{"formula": "Sr₄Mg₂Sb₃As", "sg": "Cm, No. 8", "xc": "r2SCAN", "conduction-band effective mass [m_e]": 0.33}
{"formula": "Ga2TeSe", "sg": "R-3m", "case": "+3% shear strain between [11-20] and [1-100]", "xc": "PBEsol", "λ": 0.828, "electron mean free path λ (300 K) [nm]": 5.278}
{"formula": "ZrTiAs₂", "sg": "P3̄m1, No. 164", "xc": "PET-OMat-S (machine-learned potential)", "lowest ω_opt(Γ) (< 0 if imaginary) [cm-1]": 73.36}
{"formula": "Y₂ScNa₃O₆", "sg": "C2/m, No. 12", "xc": "MACE-MPA-0 (machine-learned potential)", "bulk modulus K [GPa]": 89}
{"formula": "Mg₂ZnCdSe₄", "sg": "Cm, No. 8", "case": "+3% equibiaxial strain in (010)", "xc": "PBEsol", "remark": "without LO-TO splitting", "highest-frequency Γ mode without LO–TO splitting [cm-1]": 280}
{"formula": "Ta₂Sn", "sg": "I4/mmm, No. 139", "xc": "HSE06", "density of electronic states g(E) within roughly 0.2 eV on either side of the Fermi level [states/eV per atom]": 0.302, "average Fermi velocity [10⁵ m/s]": 6.910}
{"formula": "LaPdP", "sg": "F4̄3m, No. 216", "xc": "r2SCAN", "calculated bandgap energy [eV]": 0.81}
{"formula": "NaBa₄CuC₂O₁₀", "sg": "I4̄2m, No. 121", "xc": "r2SCAN", "lattice parameter a [Å]": 5.826, "cell parameter along the c axis [Å]": 15.42, "calculated density [g/cc]": 5.201, "mean nearest-neighbor separation [Å]": 1.815, "minimum distance from O to its nearest neighbors [Å]": 1.284, "maximum first-shell O–neighbour separation r_max [Å]": 1.837}